First-principles data

formula; case; functional; remark; initial-state part of the Si 2p shift (relative to the mean line inside the amorphous Si3N4 without the defect) [eV]; final-state (screening) part of the Si 2p shift (relative to the mean line inside the amorphous Si3N4 without the defect) [eV]
SiO2 on Si3N4; "Si atom (bonded to 2 O at 1.61 to 1.64 Å, 1 N at 1.70 Å and 1 Si at 2.42 Å; 1.3 Å from the defect's centre; 0.1 Å into the amorphous Si3N4 from the interface) at an O vacancy (charge -1; spin moment 1 μB; 0.3 Å into the amorphous Si3N4 from the interface) in a stack"; PBEsol ΔSCF on HSE06 geometries; "atoms' shifts narrowly missed their lab check; one small model of the interface; the carrier is trapped on other atoms nearby; the frozen core made Si's shifts 12% too large in test molecules"; -0.64; 0.09